monoclinic Ba(BrO3)2·H2O in C2/c by r2SCAN → shear modulus G 13 GPa, Young's modulus 35 GPa
TiIrSi in Pnma by r2SCAN → shear modulus G 112 GPa, Young's modulus 288 GPa
rhombohedral ZnAl4As4Se in R3m by r2SCAN → shear modulus G 42 GPa, Young's modulus 105 GPa
scheelite-type AgTcO4 by r2SCAN → shear modulus G 14 GPa, Young's modulus 37 GPa